{"compound": "tetragonal ZrGeSb", "space_group": "P4/nmm", "system": "r2SCAN-relaxed structure", "method": "DFT-HSE06", "Sharvin conductance per unit area through the (001) plane [×10¹⁵ S/m²]": 0.203, "Sharvin conductance per unit area through the (100) plane [×10¹⁵ S/m²]": 0.518, "Sharvin conductance per unit area through the (110) plane [×10¹⁵ S/m²]": 0.441, "Sharvin conductance per unit area through the (101) plane [×10¹⁵ S/m²]": 0.479, "Sharvin conductance per unit area through the (111) plane [×10¹⁵ S/m²]": 0.431}
{"compound": "ZrCl2(NSi2H6)⁺ (rearranged) + Cl + 2e⁻ channel in the electron ionization of gas-phase ZrCl3(NSi2H6)", "method": "ωB97M-V//ωB97X-D3(BJ)", "remark": "not checked against measurements", "thermodynamic energy threshold E_thr at 0 K [eV]": 11.40}
{"compound": "one Y atom on free-standing monolayer 1H-MoS2 with O in place of one S of the upper face", "system": "where it lands from above, in a periodic sheet of 81 atoms", "method": "r²SCAN+rVV10", "HOMO energy referenced to vacuum at the atom-bearing face [eV]": -3.99, "energy of the lowest unoccupied state referenced to the atom-side vacuum level [eV]": -3.72}
{"compound": "free-standing 2H-MoTe2 monolayer with Al at the Te site", "method": "r²SCAN+rVV10", "remark": "not checked against measurements", "formation energy when neutral (from fcc Al and solid Te) [eV]": 2.33}
{"compound": "monoclinic IGZO (InGaZnO4)", "space_group": "P2/m", "system": "aluminum–oxygen defect pair (Al_{Zn}–O_{i}), Ga and Zn ordered in rows, charge -1, on the O site with 2 Ga at 1.89 to 1.90 Å and 2 Zn at 1.99 to 2.34 Å, atom: Al with 6 O at 1.76 to 2.27 Å, part of the defect", "method": "PBEsol ΔSCF on r²SCAN geometries", "remark": "such values missed their lab check, which had only other elements", "Al 2p core-level shift with respect to Al_Ga in the 0 charge state [eV]": -1.14}
{"compound": "SiH4* + Br* -> SiH3* + HBr* step on the Si-terminated C54-TiSi2(111) slab", "method": "RPBE//rev-vdW-DF2", "remark": "a pose with a barely broken bond is lower", "barrier height from the separately adsorbed reactants [eV]": 1.17}
{"compound": "near-interface Ge dangling bond with three Ge back-bonds at GeO2/Ge(001) in model 2", "system": "in the germanium, 0.0 Å away from interface 2", "method": "DFT-r2SCAN", "remark": "one site in one model; shallow levels aren't counted", "stable defect charge state q from VBM to CBM of Ge [e]": -1}
{"compound": "SeH(NCO)⁻(g) → Se(NCO)⁻(g) + H(g)", "method": "ωB97M-V//ωB97X-D3(BJ)", "remark": "not checked against measurements", "D(0 K) [eV]": 1.95}
{"compound": "orthorhombic yttrium fluoride", "system": "tin-on-yttrium substitution (Sn_{Y})", "method": "DFT-r2SCAN", "no. of unpaired electrons for defect charge +1": 0.0, "no. of unpaired electrons for defect charge -1": 0.0, "no. of unpaired electrons for defect charge -2": 1, "no. of unpaired electrons for defect charge -3": 0.0, "local magnetic moment on the Sn atom in charge state -2, within its PAW sphere [μB]": 0.37}
{"compound": "4H-silicon carbide", "system": "rhodium-on-silicon substitution (Rh_{Si}), 4H polytype, +1 charge state at the silicon h site", "method": "DFT-PBEsol", "remark": "from a small supercell, whose images affect the defect strongly", "smallest eigenvalue of the on-site force-constant matrix of Rh [eV/Å²]": 19.5, "Rh self-force constant in the principal direction of intermediate stiffness [eV/Å²]": 19.5, "largest eigenvalue of the on-site force-constant matrix of Rh [eV/Å²]": 19.6}
{"compound": "hexagonal ruthenium (Ru)", "space_group": "P63/mmc", "system": "freestanding 0.85-nm-thick (0001)-oriented thin film, [1-100] transport, 4 ML slab, 300 K", "method": "PBEsol on rescaled r²SCAN geometries", "remark": "not checked against measurements", "G_ball/W [G₀/nm]": 20.1, "ballistic Landauer conductance per cross-sectional area G/A [×10¹⁵ S/m²]": 1.84, "area-normalized ballistic conductance relative to bulk": 1.30, "ratio of electrical conductivity to that of the bulk for a common constant relaxation time": 0.987}
{"compound": "gaseous WF5⁻", "system": "triplet, anion of: tungsten pentafluoride", "method": "B2GP-PLYP-D3(BJ)//ωB97X-D3(BJ)", "remark": "the singlet is spin-contaminated, so the true gap is probably about twice this", "singlet energy relative to the triplet (without ZPE) [eV]": 0.28}
{"compound": "C", "space_group": "Fd-3m", "system": "Fe on C's site, in the growth that favours it most, with chemical potentials relative to the elements of 0 eV for Fe and 0.12 eV for C", "method": "r²SCAN with HSE06 band edges", "remark": "not converged with the cell's size; not checked against measurements", "formation energy at the VBM for charge state +1 [eV]": 5.94, "formation energy at the VBM for charge state 0 [eV]": 6.43, "formation energy at the VBM for charge state -1 [eV]": 10.64, "formation energy at the VBM for charge state -2 [eV]": 16.36, "formation energy (EF = Eg/2) [eV]": 6.43}
{"compound": "gaseous SnCl3Br⁺", "system": "doublet, cation of: bromotrichlorotin", "method": "ωB97X-D3(BJ)", "minimum center–ligand bond length r(Sn–Cl) [angstrom]": 2.228, "maximum Sn–Cl distance (central atom to ligand) [angstrom]": 2.324, "tin–bromine distance [angstrom]": 2.530, "smallest Br–Sn–Cl bond angle [°]": 72, "θ_max(Br–Sn–Cl) [°]": 113, "smallest ∠(Cl–Sn–Cl) [°]": 115}
{"compound": "wurtzite aluminum nitride", "space_group": "P63mc", "system": "carbon interstitial defect (C_{i}), total magnetic moment 1 μB for q = -1 and 0 μB for q = -2, metastable configuration at q = -1", "method": "DFT-HSE06", "remark": "such barriers missed their lab check, and real ones can be far lower", "classical electron-capture energy barrier from the crossing of the configuration-coordinate curves, initial charge -1 [eV]": 0.04, "Marcus barrier for electron capture in charge state -1 [eV]": 0.03}
{"compound": "bare NiSi(010), in the setting Pnma, whose b is the shortest axis", "system": "surface Si atom (bonded to 4 Ni and Si, and to Al of the adsorbate; 0.1 Å above the adsorbate-free surface's top heavy atom) beside reacted AlMe2Cl (split into CH3AlCl (on Ni and Si) and CH3 (on Si)), coverage 0.89 per nm²", "method": "r²SCAN on r²SCAN+rVV10 geometries", "remark": "the thin slab distorts; the surface is metastable, as it has a lower form; other products may be lower", "ground-state q_Bader(Si) [e]": -0.19, "atoms-in-molecules (AIM) charge on Si with the core vacancy present and its charge counted [e]": -0.83}